Calculations on the gas-phase reaction [ZnH(NH2)]2 → 2 ZnH(NH2) with ωB97M-V//PBE0-D3(BJ) (remark: not checked against measurements) yield a dissociation enthalpy (T = 298 K) of 131.7 kJ mol⁻¹, a reaction Gibbs free energy at 298 K and 1 bar of 81 kJ mol⁻¹, a reaction Gibbs free energy at 500 K and 1 bar of 46 kJ mol⁻¹ and a reaction Gibbs free energy at 700 K and 1 bar of 11 kJ mol⁻¹.